DFT results

r2SCAN run on (100)-oriented Pt4Zn3Ga surface (space group I4/mmm), thickness t = 4.0 Å finished: surface energy σ = 1.7 J m⁻²
PBEsol run on (110)-oriented CrTaC2 surface (space group P4/mmm), thickness t = 8.6 Å finished: density of electronic states g(E) within roughly 0.2 eV on either side of the Fermi level = 0.723 states/eV per atom, near-E_F spin polarization = 52.77 %, largest local spin magnetic moment μ_spin = 1.675 μ_B